Simulation summary

Task: estimate the r²SCAN result for ZnRu2Y2 (Immm, No. 71).
Answer: PDOS(E_F) of yttrium 4d orbitals per eV per atom of Y 0.48, PDOS(E_F) of ruthenium 4d orbitals per eV per atom of Ru 0.84 and PDOS(E_F) of zinc 3d orbitals per eV per atom of Zn 0.020

Task: estimate the r²SCAN result for Sn2AgBa (Cmcm, No. 63).
Answer: PDOS(E_F) of barium 5d orbitals per eV per atom of Ba 0.38, PDOS(E_F) of silver 4d orbitals per eV per atom of Ag 0.067, PDOS(E_F) of tin 5s orbitals per eV per atom of Sn 0.038 and PDOS(E_F) of tin 5p orbitals per eV per atom of Sn 0.40